Computed values

Crystal & Space group & Theory & Heat of formation [eV atom⁻¹] & observed \\
\hline
Li$_{3}$CaGa$_{2}$ & Cmcm, orthorhombic & r²SCAN & -0.3 & - \\
AgInSeS & I2$_{1}$2$_{1}$2$_{1}$, orthorhombic & r2SCAN+rVV10 & -0.5 & - \\
Ga$_{2}$Al$_{4}$O$_{9}$ & C2/m, monoclinic & r2SCANh & -2.9 & - \\
Cs$_{3}$SCl & Pnma, orthorhombic & r²SCAN & -1.6 & - \\
Sb$_{3}$O$_{7}$F & Cmmm, orthorhombic & r2SCAN+rVV10 & -1.6 & - \\
MoAl12 & Im-3 & r²SCAN & -0.1 & - \\
alpha-ThSi2-type lanthanum disilicide & - & vdW-DF-cx & -0.7 & formation enthalpy -44.4 kcal/mol (298 K) \\
ordered Mg$_{0.125}$Hg$_{0.875}$Te & F$\bar{4}$3m, cubic & r2SCAN+rVV10 & -0.3 & - \\
SrSn$_{3}$S$_{4}$ & Pm, monoclinic & r²SCAN & -0.9 & - \\
La$_{3}$SnO & Pm$\bar{3}$m, cubic & r2SCAN+rVV10 & -1.7 & - \\
Hf$_{2}$Pt$_{3}$ & Cmcm, orthorhombic & r2SCAN+rVV10 & -1.2 & - \\
monoclinic LaCrO₄Cl & #14 & r2SCAN+U & -2.5 & - \\
NiVTe2 & Pmna & r²SCAN & -0.4 & - \\
LaNi$_{2}$Si & Cmcm, orthorhombic & r²SCAN & -0.6 & - \\
LuTiTaO$_{6}$ & P2$_{1}$/c, monoclinic & r²SCAN & -3.5 & - \\
GaTi$_{8}$N$_{4}$ & I4/m, tetragonal & r²SCAN & -1.4 & - \\
Hf$_{3}$Ta$_{2}$B$_{6}$ & Cmmm, orthorhombic & r²SCAN & -0.9 & - \\
MnGe$_{2}$Te$_{4}$ & R$\bar{3}$m, rhombohedral & r²SCAN & -0.2 & - \\
Li$_{2}$GeTe$_{3}$ & Cmc2$_{1}$, orthorhombic & r2SCAN+rVV10 & -0.6 & - \\
In$_{2}$Nb$_{3}$Se$_{4}$S$_{2}$ & P$\bar{6}$m2, hexagonal & r2SCAN+rVV10 & -0.9 & - \\
ordered AlSb$_{0.25}$As$_{0.75}$ & P$\bar{4}$3m, cubic & HSEsol & -0.5 & - \\
Li$_{4}$CaP$_{2}$ & R$\bar{3}$m, rhombohedral & r²SCAN & -1.0 & - \\
scandium monotelluride & P6$_{3}$/mmc, hexagonal & r2SCAN+rVV10 & -1.3 & - \\
Y$_{3}$Ni$_{6}$Zn$_{5}$ & Immm, orthorhombic & r²SCAN & -0.4 & - \\